{"formula": "SbSc₂Se", "sg": "No. 166", "xc": "DFT (PBEsol)", "bulk modulus B0 [GPa]": 79}
{"formula": "AuAlS₂ (gold aluminum sulfide)", "sg": "No. 84", "xc": "DFT (LDA)", "remark": "doubtful: it relaxed to a cell whose proportions differ from the given one's by over 8%", "bulk modulus B0 [GPa]": 27}
{"formula": "V₄CrMn₃ intermetallic", "sg": "No. 123", "xc": "PET-OMat-S (machine-learned potential)", "bulk modulus B0 [GPa]": 220}
{"formula": "Sc4RuPd2Zn", "sg": "R-3m", "xc": "hybrid DFT (HSE06)", "bulk modulus B0 [GPa]": 111}
{"formula": "NbNi₄Ru₂Si₁₀W", "sg": "No. 5", "xc": "MACE-MPA-0 (machine-learned potential)", "bulk modulus B0 [GPa]": 166}
{"formula": "Ti₃Mo₂Al intermetallic", "sg": "No. 123", "xc": "EAM (force field)", "remark": "doubtful: it relaxed to a cell whose proportions differ from the given one's by over 8%", "bulk modulus B0 [GPa]": 129}
{"formula": "MgHgS2", "sg": "P3m1", "xc": "DFT (LDA)", "bulk modulus B0 [GPa]": 64}
{"formula": "TaNbO₅ (tantalum niobium oxide)", "sg": "No. 129", "xc": "MACE-MPA-0 (machine-learned potential)", "bulk modulus B0 [GPa]": 94}
{"formula": "Mn₂ReAl₅ intermetallic", "sg": "No. 38", "xc": "SevenNet-l3i5 (machine-learned potential)", "bulk modulus B0 [GPa]": 135}
{"formula": "CsErTe₂ (cesium erbium telluride)", "sg": "No. 166", "xc": "MACE-MPA-0 (machine-learned potential)", "bulk modulus B0 [GPa]": 26}
{"formula": "C₂N₂Nb₃V", "sg": "No. 156", "xc": "hybrid DFT (HSE06)", "bulk modulus B0 [GPa]": 317}
{"formula": "AlAs₆BGa₄", "sg": "No. 156", "case": "in the Ga₄AlBP₆ lattice", "xc": "DFT (PBEsol)", "bulk modulus B0 [GPa]": 127}